| Formula | Symmetry | System | Theory | Remark | Result |
|---|---|---|---|---|---|
| alpha-aluminium oxide | R3̄c | pair made of aluminum-site germanium and an oxygen vacancy defect (GeAl–VO), in its lowest form at each charge | r2SCAN meta-GGA | not checked against measurements | (0/1-) charge transition level above the VBM 5.27 eV; dε(0/-1)/dP, referenced to the VBM 24 meV/GPa; pressure coefficient of E_C − ε(0/-1) 26 meV/GPa |
| the reaction CH3* → CH2* + H* on Ir(111) precovered with 7.8 CH3 per nm² | - | 1.03 nm² cell | rev-vdW-DF2 | not checked against measurements; the layer rearranges into a higher form than its reference, and a lower one may exist; an adsorbed state may be short-lived | ΔE of reaction with adsorbates at infinite separation 0.00 eV |
| Ru(0001), with a quarter layer of O in hcp hollows (2×2) | - | Si atom (in Cl4Si2; bonded to 2 Cl and Si, and to 2 Ru of the surface) of reacted Si2Cl6 (split into Cl4Si2 (on O and Ru) and 2 × Cl (on Ru)), coverage 0.99 per nm² | r2SCAN ΔSCF on r2SCAN+rVV10 geometries | not checked against measurements; other products may be lower | Si 2p3/2 core-level shift (CLS) referenced to Si with 3 Cl and one Si as neighbors in the free Si₂Cl₆ molecule, with the surface's pre-adsorption work function added -3.38 eV; Si 2p3/2 XPS shift, initial-state part (ref. Si bonded to 3 Cl and 1 Si in Si₂Cl₆ gas, Φ of adsorbate-free surface added) -0.72 eV; core-hole relaxation part of the work-function-corrected ΔE_B(Si 2p3/2) w.r.t. Si attached to 3 Cl and Si in gas-phase Si₂Cl₆ (adsorbate-free surface's φ added) -2.66 eV |
| Ga₂O₃ in the amorphous phase | - | Ga atom (bonded to 6 O; 3.77 Å from the defect) at interstitial H (charge -1; as H on metal; nearest metals Ga at 1.6 Å, Ga at 2.1 Å, Ga at 2.8 Å, Ga at 2.8 Å and Ga at 3.5 Å) | r2SCAN meta-GGA | not checked against measurements; a learned potential made the glass; usually not the lowest form at this charge; without the cell's charged background, about 0.2 eV higher per unit of positive charge; with the core hole its sign may differ | Ga 1s XPS binding energy shift (initial-state approximation) referenced to the mean of all Ga sites in the defect-free film -0.45 eV; ΔE_B(Ga 1s, initial state) with respect to the same site in the defect-free cell 0.05 eV |
| the (310) twin boundary in monoclinic HfO2 | - | - | r2SCAN meta-GGA | a lower structure may exist | closest Hf-Hf contact distance 2.97 angstrom; shortest Hf-O distance 1.92 angstrom; closest O-O contact distance 2.38 angstrom |
| Ta in place of Li at the 180° domain wall on (11-20) in R3c LiNbO3 | - | the Y wall, charge +4, defect at (0.25, 0.25, 0.25) of the non-polar parent's rhombohedral cell, one defect per 82 Å² of wall | HSE06 on r2SCAN+rVV10 geometries | not checked against measurements; a deeper place may be missing; uncorrected for its images' field, which can attract the wall | binding energy of the defect to the domain wall, positive for attraction 0.074 eV |
| the gas-phase oxidative addition Pt(CH3)2(CO)2 + H2 → PtH2(CH3)2(CO)2 | - | - | transition-state theory with Eckart tunneling on PBE0-D3(BJ)//ωB97X-D3(BJ) | the same calculation in ωB97M-V missed its lab check on rates; may be far slower at low pressure | log10 of the high-pressure-limit rate constant (cm³ molecule⁻¹ s⁻¹) at 100 °C -27.6; log10 of the high-pressure-limit rate constant (cm³ molecule⁻¹ s⁻¹) at 200 °C -24.3; log10 of the high-pressure-limit rate constant (cm³ molecule⁻¹ s⁻¹) at 300 °C -22.2; log10 of the high-pressure-limit rate constant (cm³ molecule⁻¹ s⁻¹) at 400 °C -20.7 |
| thermal ALD of Mo3Si on Si-terminated Mo3Si(110) from MoOCl4, then Si3H8 | - | doses: 10 Pa for 2 s then 100 Pa for 10 s, with 5 s purges | a mean-field microkinetic model on optB88-vdW//rev-vdW-DF2 (worse than guessing on published processes) | this model missed its lab check; some by-products' volatility is assumed; saturation is unsure, as dense layers rebuild the surface; self-limited growth, off the film's composition; the amount may depend on the film's assumed reach | net GPC (Mo, 300 °C) 1.1 atoms/nm²; net GPC (Si, 300 °C) 2.3 atoms/nm²; net GPC (Mo, 400 °C) 1.8 atoms/nm²; net GPC (Si, 400 °C) 3.6 atoms/nm² |
| 4H-carborundum | - | pair made of carbon-site chlorine and fluorine at an interstitial site (Cl_C–Fᵢ), 4H polytype, charge 0, on the C site with 4 Si at 1.88 to 1.90 Å | r2SCAN meta-GGA | such values missed their lab check | initial-state ΔBE(C 1s) vs. defect-free crystal (single atom at r = 3.6 Å from defect center) -0.13 eV; initial-state C 1s BE shift vs. the perfect crystal (avg. of 2 atoms, 3.7 Å from defect center) 0.37 eV; initial-state ΔBE(C 1s) vs. defect-free crystal (single atom at r = 3.9 Å from defect center) 0.25 eV |
| Ti adatom on free-standing 1L 1H-MoS₂ with one V_Mo point defect | - | - | r2SCAN+rVV10 | not checked against measurements; the atom falls into the opening, which then holds it; leaving the opening costs more | E_b for penetration through the sheet, from the landing site 0.00 eV |
| an O vacancy near the interface of amorphous HfO2 on amorphous In3GaZn2O8 | - | 2.8 Å into the amorphous In3GaZn2O8 from interface 2, at a site bonded to 3 In + 1 Zn | r2SCAN meta-GGA | one site in one model; a lower structure may be missing; the same calculation in HSE06 missed its lab check | effective correlation energy U for defect charge q = +1 -0.06 eV |
| (112̄0) slab in vacuum with 10 cation layers cleaved from bulk wurtzite AlN (space group P6_3mc) | - | with 4 H2O taken up on each face per 27 Å² cell | r2SCAN+rVV10 | not checked against measurements | cation Bader charge averaged over cation layer 1 on both sides (layer 1 = outermost) 2.46 e; cation Bader charge averaged over cation layer 2 on both sides (layer 1 = outermost) 2.42 e; cation Bader charge averaged over cation layer 3 on both sides (layer 1 = outermost) 2.42 e; cation Bader charge averaged over cation layer 4 on both sides (layer 1 = outermost) 2.42 e; cation Bader charge averaged over cation layer 5 on both sides (layer 1 = outermost) 2.42 e |
| amorphous In-Ga-Zn oxide (In:Ga:Zn = 1:1:4) | - | hydroxyl's O at interstitial H (charge +1) | r2SCAN ΔSCF | a learned potential made the glass; some sites include a lasting rearrangement of the glass | intersite spread in the chemical shift of the O 1s photoelectron binding energy (1σ, 15 sites) 0.48 eV |
| interstitial H near the interface of Al2O3 on As-terminated In0.5Ga0.5As(001) | - | 1.2 Å into the In0.5Ga0.5As from interface 2, the lower As-terminated (001) face of In0.5Ga0.5As against Al2O3, bonded to 1 As at charge +1, bonded to 1 As at charge -1, Fermi level at the VBM of In0.5Ga0.5As, against H2 molecules | HISS | one site in one model; not checked against measurements | E_f (q = +1) -0.94 eV; E_f (q = 0) 0.22 eV |
| methylated amorphous SiO2 (a model of SiOCH), with 2.8 Si-CH3 and 1.4 OH per nm² | - | reaction Ru(tmm)(CO)3 → Ru(tmm)(CO)2* + CO (Ru(tmm)(CO)3 = tricarbonyl(trimethylenemethane)ruthenium) at a full inhibitor layer of HCOOH (bound by HCOOH + OH* → CHO2* + H2O; 1.4 per nm²), less one molecule per cell,, 1.45 nm² cell, gas at 10 Pa | transition-state theory on optB88-vdW//r2SCAN+rVV10 | not checked against measurements; an unconfirmed saddle; one patch of a glass that a learned potential made; the slab may have a lower form; with estimated vibrations | log₁₀ of the net reaction rate per surface site (s⁻¹) at 150 °C, side reactions ignored -13.6; log₁₀ of the net reaction rate per surface site (s⁻¹) at 250 °C, side reactions ignored -11.1; log₁₀ of the net reaction rate per surface site (s⁻¹) at 350 °C, side reactions ignored -9.4 |
| the 180° domain wall on (10-10) in wurtzite Al0.250Ga0.750N | - | the zigzag inversion boundary IDB*, one random arrangement of 216 sites | PBEsol on r2SCAN+rVV10 geometries | not checked against measurements | domain wall energy density 308 mJ/m²; average domain wall migration barrier per unit area for a one-step advance of a flat wall 529 mJ/m² |